Computed values

- triclinic Ba2 F12 Ni2 V1 (P-1): PBE+U net magnetic moment μ 0.18 μB/atom
- orthorhombic ordered Sn0.5Ge0.25Si0.25 (Pmm2): DFT-PBE E_f 0.12 eV per atom
- trigonal Mo1 S2 Se2 W1 (P3m1): rev-vdW-DF2 frequency of the lowest Γ-point optical mode (negative values denote imaginary frequencies) 20.47 cm⁻¹
- trigonal ordered Sc0.5Ga0.5N (P3m1): DFT-PBEsol average volume per atom 12.8 Å3/atom
- orthorhombic ordered Hf0.25Zr0.75O2 (Amm2): DFT-r2SCAN (remark: doubtful) reciprocal of the direction-averaged inverse hole effective mass 1.554 m_e
- rhombohedral Ge1 N4 Si2 (R3m), [0001] axis strained uniaxially by -1.5%: DFT-PBE a 5.630 Å, c 13.63 Å, ρ 4.920 g/cm^3, mean nearest-neighbour distance 1.852 Å, minimum first-shell distance around Si 1.803 Å, maximum distance from Si to its first-shell neighbors 1.939 Å
- Bi1 Sb1 Se3, two-dimensional (2D) nanosheet: DFT-PBEsol VBM depth below vacuum 5.62 eV
- monoclinic Al1 N3 Sc1 Y1 (C2/m), at 1.5 gigapascals: SCAN electron effective mass 0.33 m_e
- ZnSiAs2 (P4/mmm): DFT (LDA) D(E) averaged from about 0.2 eV below to about 0.2 eV above EF 0.442 states/eV per atom
- trigonal C5 Hf1 Si4 (P3m1): GFN1-xTB (tight binding) bulk modulus 171 GPa
- GaB3P4 (Cm): DFT-PBEsol (remark: doubtful: the gap is so narrow that the bands may be inverted) electron effective mass 0.33 m_e
- cubic Gd1 In2 Lu1 (Fm-3m): MACE-MPA-0 (machine-learned potential) bulk modulus 57 GPa